Calculated properties

- MgZn4S3Se2 (space group R3m), -1.6% biaxial strain in the (0001) plane: rSCAN direction-averaged hole mass m_h (harmonic mean) 0.416 m₀
- Al5P3As2 (space group R3m), on the lattice of Ga5P3As2: r²SCAN direction-averaged hole mass m_h (harmonic mean) 0.381 m₀
- In3GaAlAs5 (space group R3m), on the lattice of In3GaAlP5: r²SCAN direction-averaged hole mass m_h (harmonic mean) 0.156 m₀
- Sc2PbS4 (space group Pnma), +2.4% biaxial strain in the (001) plane, other dimensions held: GGA-PBEsol direction-averaged hole mass m_h (harmonic mean) 0.591 m₀, ΔE vs. the undeformed cell 11.16 meV atom⁻¹, average in-plane stress (σ_xx + σ_yy)/2 (tensile > 0) 3.456 GPa
- HfSSe (space group C2/m): r²SCAN+rVV10 direction-averaged hole mass m_h (harmonic mean) 0.282 m₀
- GaY4N5 (space group R3m): GGA-PBE (remark: doubtful) direction-averaged hole mass m_h (harmonic mean) 6.022 m₀
- GaAlO3 (space group R32): r²SCAN direction-averaged hole mass m_h (harmonic mean) 1.518 m₀
- KLiTa2Se6 (space group R3): GGA-PBE direction-averaged hole mass m_h (harmonic mean) 0.994 m₀